DFT results

| compound | space group | system | functional | work function [eV] |
|---|---|---|---|---|
| monoclinic ordered Hf$_{0.5}$Ti$_{0.5}$Te$_{2}$ | P2/m | two-dimensional structure, 2L | r²SCAN+D3(BJ) | 4.9 |
| Pd2Au3CuSn6 | C2/m | (110) surface, 12.3 Å film | vdW-DF-C09 | 4.4 |
| tetragonal CoGeIrTi | I$\bar{4}$m2 | (100) surface, d$_{slab}$ = 3.8 Å | DFT-PBEsol | 3.7 |
| tetragonal Co$_{2}$HfSc | P4/mmm | (110) surface, d$_{slab}$ = 4.4 Å | DFT-PBEsol | 3.7 |
| hexagonal AlCuNiZr | P$\bar{6}$m2 | (11$\bar{2}$0) surface, d$_{slab}$ = 10.3 Å | DFT (r2SCAN) | 4.4 |
| tetragonal AgAl$_{3}$ | P4/nmm | (100) surface, d$_{slab}$ = 10.1 Å | TM | 4.2 |
| trigonal CHf$_{2}$N$_{2}$V | P3m1 | (11$\bar{2}$0) surface, d$_{slab}$ = 6.3 Å | DFT (r2SCAN) | 3.4 |
| Zr4GeC2S | No. 187 | (11-20) surface plane, thickness t = 5.0 Å | DFT (r2SCAN) | 3.2 |